Simulation summary

clean tantalum (110) surface, ordered monolayer of the phosphonic acid C12H27O3P (R-PO(OH)2 → RPO3* + H2, R = dodecyl), 4.35 molecules per nm², 1 per cell / r²SCAN+rVV10 on rev-vdW-DF2 geometries (remark: this kind of calculation missed its lab check; such changes were mostly too negative) / ΔWF upon coating: -2.36 eV
clean molybdenum (110) surface, ordered monolayer of the phosphonic acid C11H23O3P (R-PO(OH)2 → RPO3H* + ½ H2, R = undec-10-enyl), 4.77 molecules per nm², 1 per cell / rev-vdW-DF2 (remark: this kind of calculation missed its lab check; such changes were mostly too negative) / ΔWF upon coating: -2.38 eV